First-principles data

crystal	space group	theory	result
In3Te2Se2	C2/m	r2SCAN+rVV10	width of the hyperbolic range of photon energy 0.03 eV; chroma C* 11; lightness L* 64; redness a* 3; yellowness b* -11; least plasma energy over polarisations 2.53 eV
Tl2Cu2SnTe4	Fmm2	AMSET (on r2SCAN's bands)	mobility of electrons in the photodiode 117.7 cm²/(V s); mobility of holes in the photodiode 32.4 cm²/(V s)